[PBEsol] ordered Hf₀.₅Zr₀.₅O₂ (P2₁/c, No. 14), (001) slab, 8.0 Å thick layer: E_vac − E_VBM = 6.4 eV
[PBE] trimagnesium diphosphide (P3̄m1, No. 164), (0001) slab, 13.0 Å thick layer: E_vac − E_VBM = 3.9 eV
[PBE] ordered Cd₀.₅Zn₀.₅Te (Cm, No. 8), (010) slab, 6.6 Å thick layer: E_vac − E_VBM = 5.2 eV
[LAK] NbNO (I41md), (110) surface, 5.6 Å film: E_vac − E_VBM = 6.6 eV